First-principles data

compound; symmetry; theory; site moments (Sr) [μB]; site moments (Co) [μB]
SrLa2Co; R-3m, no. 166; r2SCAN; 0.08; 0.09